| formula | space group | system | functional | remark | result |
|---|---|---|---|---|---|
| In2B6N5P3 | P3m1 | - | DFT (r2SCAN) | - | mass per unit volume 4.539 g/cm^3; average nearest-neighbour interatomic distance 1.754 angstrom; a 3.050 angstrom; cell length c 20.78 angstrom; average distance from the In site to its first coordination shell 2.070 angstrom |
| Cr4Cu2CN | Pmm2 | +1.5% uniaxial strain along [001] | MS1 | doubtful | average DOS within approximately ±0.2 eV of the Fermi level 0.541 states/eV per atom; spin polarization ratio near the Fermi energy 23.58 %; maximum site-projected spin moment 2.571 μ_B |